Simulation summary

[LDA] AlGa3As4 (space group Pm), +3% [001]/[100] shear strain: hole mass (harmonic mean over directions) = 0.133 m_e, energy relative to the unstrained cell = 2.210 meV/atom, shear stress = 1.053 GPa